Computed values

| Crystal | Space group | Functional | Remark | Result |
|---|---|---|---|---|
| tetragonal AlTaO₄ | I4₁md | r2SCAN | - | self-trapping energy of the electron polaron 0.26 eV; energy of the self-trapped electron level below the conduction band edge 1.23 eV |
| tetragonal Na₂Ca(O₂)₂ | I-42d | r2SCAN | - | self-trapping energy of the electron polaron 1.85 eV; energy of the self-trapped electron level below the conduction band edge 3.29 eV |
| triclinic Na₂S₂O₇ | P-1 | r2SCAN | - | self-trapping energy of the electron polaron 3.27 eV; energy of the self-trapped electron level below the conduction band edge 6.18 eV |
| rhombohedral GaTi₂(PO₄)₃ | R-3c | r2SCAN | - | self-trapping energy of the electron polaron 0.95 eV; energy of the self-trapped electron level below the conduction band edge 1.75 eV |
| cubic BeWO₄ | F-43m | r2SCAN | - | self-trapping energy of the electron polaron 0.92 eV; energy of the self-trapped electron level below the conduction band edge 2.37 eV; energy level below the CBM of an electron self-trapped on W 2.37 eV |
| rhombohedral Na₂MoO₄ | R-3 | r2SCAN | - | self-trapping energy of the electron polaron 1.05 eV; energy of the self-trapped electron level below the conduction band edge 2.28 eV; energy level below the CBM of an electron self-trapped on Mo 2.28 eV |
| trigonal Rb₅Ti₄O₆F₉ | P-3m1 | r2SCAN | - | self-trapping energy of the electron polaron 0.75 eV; energy of the self-trapped electron level below the conduction band edge 1.93 eV; self-trapping energy EST of an electron polaron on a metal or metalloid atom 0.75 eV |
| tetragonal zircon BiVO₄ | - | r2SCAN | - | self-trapping energy of the electron polaron 0.46 eV; energy of the self-trapped electron level below the conduction band edge 1.04 eV; energy level below the CBM of an electron self-trapped on V 1.04 eV |
| rhombohedral Ca₂Hf₇O₁₆ | R-3 | r2SCAN | - | self-trapping energy of the electron polaron 1.09 eV; energy of the self-trapped electron level below the conduction band edge 2.55 eV; energy level below the CBM of an electron self-trapped on Hf 2.55 eV |
| Cd2SnO4 | Pbam | r2SCAN | no self-trapped carrier was found | self-trapping energy of the electron polaron 0.00 eV |
| monoclinic K₂MoO₃S | C2/m | r2SCAN | - | self-trapping energy of the electron polaron 0.70 eV; energy of the self-trapped electron level below the conduction band edge 1.68 eV; energy level below the CBM of an electron self-trapped on Mo 1.68 eV |
| orthorhombic Na₂ZrO₃ | Fddd | r2SCAN | - | self-trapping energy of the electron polaron 0.65 eV; energy of the self-trapped electron level below the conduction band edge 1.89 eV; energy level below the CBM of an electron self-trapped on Zr 1.89 eV |
| triclinic BAs₃O₆ | P1 | r2SCAN+rVV10 | - | self-trapping energy of the electron polaron 1.17 eV; energy of the self-trapped electron level below the conduction band edge 3.85 eV; self-trapping energy EST of an electron polaron on a metal or metalloid atom 1.17 eV |
| hexagonal ScNb₃O₆ | P6₃22 | r2SCAN | no self-trapped carrier was found | self-trapping energy of the electron polaron 0.00 eV |
| monoclinic Sc₄Al₂O₉ | P2₁/c | r2SCAN | - | self-trapping energy of the electron polaron 0.77 eV; energy of the self-trapped electron level below the conduction band edge 1.79 eV; energy level below the CBM of an electron self-trapped on Sc 1.79 eV |
| cubic Pb₂La₂O₇ | Fd-3m | r2SCAN | no self-trapped carrier was found | self-trapping energy of the electron polaron 0.00 eV |